| crystal | space group | system | method | remark | result |
|---|---|---|---|---|---|
| Ce3Al4Si6 | P-3m1 | - | DFT-r2SCAN | - | atomic volume 21.0 Å³ per atom |
| InRu2O6 | P-3m1 | - | DFT-r2SCAN | - | net spin moment 0.00 μB/atom |
| tetragonal BeGa$_{2}$SiN$_{4}$ | I-4, #82 | - | DFT-r2SCAN | - | shear modulus 145 GPa; modulus of elasticity 355 GPa |
| monoclinic iron monoxide | C2/c, #15 | (212) facet, on: cation | r2SCAN+U | with the H2O split | adsorption energy for H$_{2}$O bound to a cationic metal or metalloid centre -1.83 eV; cation-site adsorption energy of CO relative to that of H$_{2}$O 0.86 eV |